DFT results

Compound, Symmetry, Method, E_form [eV/atom]
YPt3Ge, P4mm, r²SCAN+rVV10, -0.96
Zr2Zn, I4/mmm, r²SCAN, -0.20
Zr3RuO, Cmcm, r²SCAN, -1.43
Bi2CuFeO6, P21/c, r²SCANh, -1.19
Y4MnS7, Cm, r²SCAN, -2.16
Hf2AsTe2, R-3m, r²SCAN+rVV10, -1.06
Ge2MoO5, P21/c, r²SCAN+rVV10, -1.66
SmIrSb, Pnma, r²SCAN, -1.00